Simulation summary

Formula	Space group	Case	Theory	Remark	Relaxation volume of the defect with charge 0 [Å3]	Strain derivative of the formation energy in charge state 0 under tensile biaxial strain in the (001) plane [meV/%]	dE_f/dε (uniaxial stress ∥ [100], tensile ε > 0, q = 0) [meV/%]
monoclinic hafnium(IV) oxide	P2_1/c	Sn–Si complex (Sn_Hf–Si_Hf), in its lowest form at each charge	r²SCAN	not checked against measurements	2.8	188	38